Calculated properties

formula, symmetry, method, result
As2Ba2Mg2O, P6_3/mmc, r2SCAN+rVV10, Mg-site V_zz -1.07 ×10²¹ V/m²; asymmetry parameter η of the Mg EFG tensor 0.00; magnitude of the Mg quadrupole coupling constant 5.17 MHz; maximum magnesium nuclear quadrupole resonance (NQR) frequency 1.55 MHz; As-site V_zz -5.77 ×10²¹ V/m²; asymmetry parameter η of the As EFG tensor 0.00
Fe2Mg3Y2, Cmmm, DFT-r2SCAN, Y-site V_zz 2.42 ×10²¹ V/m²; asymmetry parameter η of the Y EFG tensor 0.90; Fe-site V_zz 7.47 ×10²¹ V/m²; asymmetry parameter η of the Fe EFG tensor 0.04
NbRu4V5, P4/mmm, DFT-r2SCAN, Nb-site V_zz 6.36 ×10²¹ V/m²; asymmetry parameter η of the Nb EFG tensor 0.00; magnitude of the Nb quadrupole coupling constant 49.2 MHz; maximum niobium nuclear quadrupole resonance (NQR) frequency 8.20 MHz
Al3CuPd2Zr3, P-62m, DFT-r2SCAN, Al-site V_zz -1.29 ×10²¹ V/m²; asymmetry parameter η of the Al EFG tensor 0.67; magnitude of the Al quadrupole coupling constant 4.56 MHz; maximum aluminum nuclear quadrupole resonance (NQR) frequency 1.28 MHz
GeNiSn, Pnma, DFT-r2SCAN, Sn-site V_zz 3.42 ×10²¹ V/m²; asymmetry parameter η of the Sn EFG tensor 0.31; Ge-site V_zz 4.21 ×10²¹ V/m²; asymmetry parameter η of the Ge EFG tensor 0.76; magnitude of the Ge quadrupole coupling constant 19.9 MHz; maximum germanium nuclear quadrupole resonance (NQR) frequency 3.16 MHz
CuPd8Si2, C2/m, DFT-r2SCAN, Cu-site V_zz -1.33 ×10²¹ V/m²; asymmetry parameter η of the Cu EFG tensor 0.46; magnitude of the Cu quadrupole coupling constant 7.09 MHz; maximum copper nuclear quadrupole resonance (NQR) frequency 3.67 MHz; Si-site V_zz -0.75 ×10²¹ V/m²; asymmetry parameter η of the Si EFG tensor 0.89
AlBa2Cu3Ge4, P-4m2, DFT-r2SCAN, Ba-site V_zz 4.13 ×10²¹ V/m²; asymmetry parameter η of the Ba EFG tensor 0.81; magnitude of the Ba quadrupole coupling constant 23.6 MHz; maximum barium nuclear quadrupole resonance (NQR) frequency 13.0 MHz; Al-site V_zz -0.97 ×10²¹ V/m²; asymmetry parameter η of the Al EFG tensor 0.00
AcCsO3Zn, P2_1/m, DFT-r2SCAN, Cs-site V_zz -8.23 ×10²¹ V/m²; asymmetry parameter η of the Cs EFG tensor 0.41; magnitude of the Cs quadrupole coupling constant 0.683 MHz; maximum cesium nuclear quadrupole resonance (NQR) frequency 0.144 MHz; Zn-site V_zz -10.5 ×10²¹ V/m²; asymmetry parameter η of the Zn EFG tensor 0.71
Ba2CeUSe6, P21/c, r2SCAN+rVV10, Ba-site V_zz -4.46 ×10²¹ V/m²; asymmetry parameter η of the Ba EFG tensor 0.17; magnitude of the Ba quadrupole coupling constant 25.5 MHz; maximum barium nuclear quadrupole resonance (NQR) frequency 12.8 MHz
K2Cu2HfTe4, C222, r2SCAN+rVV10, K-site V_zz -0.43 ×10²¹ V/m²; asymmetry parameter η of the K EFG tensor 0.18; magnitude of the K quadrupole coupling constant 0.632 MHz; maximum potassium nuclear quadrupole resonance (NQR) frequency 0.318 MHz; Hf-site V_zz 5.80 ×10²¹ V/m²; asymmetry parameter η of the Hf EFG tensor 0.01
InSn2, I4/mmm, DFT-r2SCAN, In-site V_zz -1.15 ×10²¹ V/m²; asymmetry parameter η of the In EFG tensor 0.00; magnitude of the In quadrupole coupling constant 21.4 MHz; maximum indium nuclear quadrupole resonance (NQR) frequency 3.57 MHz; Sn-site V_zz -1.92 ×10²¹ V/m²; asymmetry parameter η of the Sn EFG tensor 0.00
Mn4MoTa, F-43m, DFT-r2SCAN, Ta-site V_zz 2.27 ×10²¹ V/m²; asymmetry parameter η of the Ta EFG tensor 0.31; magnitude of the Ta quadrupole coupling constant 174 MHz; maximum tantalum nuclear quadrupole resonance (NQR) frequency 36.9 MHz; Mo-site V_zz 3.37 ×10²¹ V/m²; asymmetry parameter η of the Mo EFG tensor 0.05
C14H8CuN4S2, C2/c, r2SCAN+rVV10, Cu-site V_zz -10.9 ×10²¹ V/m²; asymmetry parameter η of the Cu EFG tensor 0.04; magnitude of the Cu quadrupole coupling constant 57.9 MHz; maximum copper nuclear quadrupole resonance (NQR) frequency 29.0 MHz; S-site V_zz 20.7 ×10²¹ V/m²; asymmetry parameter η of the S EFG tensor 0.04
Rh2Sn2Zn3, P6_3/mmc, DFT-r2SCAN, Sn-site V_zz -2.16 ×10²¹ V/m²; asymmetry parameter η of the Sn EFG tensor 0.00
Al2Pt2RhZnZr3, Amm2, DFT-r2SCAN, Rh-site V_zz 6.63 ×10²¹ V/m²; asymmetry parameter η of the Rh EFG tensor 0.42; Zn-site V_zz 1.58 ×10²¹ V/m²; asymmetry parameter η of the Zn EFG tensor 0.02; magnitude of the Zn quadrupole coupling constant 4.67 MHz; maximum zinc nuclear quadrupole resonance (NQR) frequency 1.40 MHz
AuO2PdRb5, P4/mmm, r2SCAN+rVV10, O-site V_zz 6.40 ×10²¹ V/m²; asymmetry parameter η of the O EFG tensor 0.00; magnitude of the O quadrupole coupling constant 3.96 MHz; maximum oxygen nuclear quadrupole resonance (NQR) frequency 1.19 MHz